{"compound": "Rb2NaP", "space_group": "P63/mmc", "method": "PET-OMAD-S (machine-learned potential)", "minimum optical phonon frequency ω_min at the Γ point (imaginary modes negative) [1/cm]": 52.97}
{"compound": "(010)-oriented BaAu2GeTe4 surface", "space_group": "I222", "system": "7.9-Å-thick slab", "method": "r2SCAN", "IP [eV]": 5.63}
{"compound": "roquesite (copper indium sulfide)", "system": "vanadium atom occupying an In lattice site, 1-in-8 replacement", "method": "HSE06", "theoretical max. energy gap near E_F [eV]": 1.623, "theoretical HOMO-LUMO gap [eV]": 1.623, "total spin moment m_s of the cell [Bohr magnetons]": 2, "highest spin moment of any atom [Bohr magnetons]": 1.837, "experiment": "undoped CuInS2 (chalcopyrite, I-42d): band gap = 1.5 eV (298 K)"}
{"compound": "Cr4Ga", "space_group": "I4/m", "method": "TM", "electronic density of states near the Fermi level (within about 0.2 eV) [states/eV per atom]": 0.703}
{"compound": "V8W", "space_group": "I4/mmm", "method": "WC", "electronic density of states near the Fermi level (within about 0.2 eV) [states/eV per atom]": 1.551}
{"compound": "CeAgGe", "space_group": "P63mc", "method": "r2SCAN-L", "remark": "doubtful: it includes the strain energy of another functional's geometry", "enthalpy of formation [eV per atom]": -0.58}
{"compound": "ferberite (iron tungstate)", "space_group": "P2/c", "system": "(001) slab, 4.9-Å-thick slab", "method": "r2SCAN", "highest spin moment of any atom [Bohr magnetons]": 3.360}
{"compound": "Hf2SeTe3", "space_group": "P-3m1", "system": "neutral Li in an interstitial position (Li_{i}), vs. pure elements, 36 atoms/cell", "method": "SevenNet-0+D3(BJ) (machine-learned potential)", "defect formation enthalpy ΔH_f [eV]": -1.51}
{"compound": "(11-20)-oriented La2Pd2SiAs surface", "space_group": "P-6m2", "system": "6.4-Å-thick slab", "method": "PBEsol", "theoretical band gap E_g [eV]": 0.00}
{"compound": "(001)-oriented CrRh2 surface", "space_group": "I41/amd", "system": "5.6-Å-thick slab", "method": "PBEsol", "net magnetization [μB per atom]": 0.68}
{"compound": "MgPdGa", "system": "(10-10)-oriented slab, slab thickness of about 8 Å, indexed in the ordered cell, Ga atoms nearest the surface replaced with In", "method": "HISS", "remark": "doubtful", "work function [eV]": 4.28}
{"compound": "Zn3Al4Ga", "space_group": "R-3m", "method": "HISS", "remark": "doubtful: the k-mesh, or the interpolation on it, may be too coarse", "G_Hill [GPa]": 49.69, "polycrystalline Young's modulus (Hill) [GPa]": 123.9, "second-order elastic constant C11 [GPa]": 145.5, "second-order elastic constant C12 [GPa]": 38.35, "second-order elastic constant C13 [GPa]": 58.83, "second-order elastic constant C33 [GPa]": 131.2}